First-principles data

[r2SCAN] CdInPS (R3m), Au at the Cd position, 1 in 7 (remark: doubtful: two programs disagree under PBEsol): mean distance between the dopant and its 4 nearest neighbours = 2.524 angstrom
[HSEsol] Sc5AuAl4(110) surface (P4/mmm), 7.1 Å film: near-Fermi-level density of states (DOS, window half-width ≈ 0.2 eV) = 0.613 states/eV per atom